1. iron gallium silicide (Fe3GaSi2) (space group No. 191), -0.8% biaxial strain in the (0001) plane: HSE03 computed electronic band gap 0.0 eV